| Compound | Space group | Functional | Formation energy per atom [eV atom⁻¹] |
|---|---|---|---|
| Zr2SO3 | Pmn21, No. 31 | SevenNet-l3i5 (machine-learned potential) | -2.7 |